When MoF6 adsorbed on a full inhibitor layer of butylphosphonic acid (bound by BuPO3H2 + OH* → PC4H10O3* + H2O; 3.4 per nm²), less one molecule per cell, on amorphous SiO2 film surface with an areal OH density of 4.1/nm² (1.45 nm² of surface per supercell) is calculated with rev-vdW-DF2//r2SCAN+rVV10 (remark: not checked against measurements; includes a rearrangement of the surface; one patch of a glass that a learned potential made; the slab has a lower form), the adsorption energy for molecular (undissociated) adsorption, negative if favourable is -0.77 eV.